At the r²SCAN+rVV10 level, trigonal ordered Na0.5Li0.5ScTe2(10-14) (space group #164) shows a surface energy of 0.5 J/m2.

According to r2SCAN meta-GGA, trigonal Na3Ge3SbSi2O14(20-21) (space group #150) has a surface energy of 1.3 J/m2.

According to r2SCAN meta-GGA, cubic Zr6Pd16Ga7(210) (space group #225) has a surface energy of 1.7 J/m2.

According to r2SCAN meta-GGA, rhombohedral Ga31SbAs8P24(11-20) (space group #160) has a surface energy of 0.7 J/m2.